Calculated properties

rev-vdW-DF2 predicts that MoSnS4 (space group Pmma) (under biaxial strain of +0.8% in the (010) plane) has an average DOS within approximately ±0.4 eV of the Fermi level of 0.357 states/eV per atom, an E_strain of 0.848 meV atom⁻¹ and an average of the two in-plane principal stresses (tension taken as positive) of 1.005 GPa.
rSCAN predicts that Ag5SbO4Se (space group P4/nmm) (with the lattice vectors of Ag5PO4Se) has an average DOS within approximately ±0.4 eV of the Fermi level of 0.074 states/eV per atom.